Computed values

Compound; Symmetry; Theory; Result
NiSbAs; Pmn21; r2SCAN; "nearest-neighbour bond length d(Ni–As) 2.36 angstrom; nearest-neighbour bond length d(Ni–Sb) 2.55 angstrom"
Sr2AgAu4Sb3; P-4m2; r2SCAN+rVV10; product of resistivity and electron mean free path along the least favourable axis 37.0 ×10⁻¹⁶ Ω m²
Tl3BaMn2F9; P-3m1, No. 164; r2SCAN+U; "energy above hull (E_hull) 58 meV atom⁻¹; ρ 6.25 g/cc; ΔE_f with SOC -2.715 eV/atom"
PdIrVS4; Imma, No. 74; r2SCAN; "number of electrons in occupied 4d states per Pd atom 9.0; normalized first moment of the occupied Pd 4d projected density of states about E_F -2.92 eV; number of electrons in occupied 5d states per Ir atom 7.5; normalized first moment of the occupied Ir 5d projected density of states about E_F -3.28 eV; number of electrons in occupied 3d states per V atom 3.7; normalized first moment of the occupied V 3d projected density of states about E_F -2.07 eV"